B3LYP-D4/C-PCM with no outer waters run on Pd(C2O4)(OH)(H2O)⁻ (aq), square planar, singlet, ligand bound by 2 carboxyl O; ligand, in any protonation state: oxalate finished: O–H distance for the bond involving the most positive hydrogen atom = 0.973 Å, vibrational ZPE = 169.3 kJ mol⁻¹, Pd coordination number = 4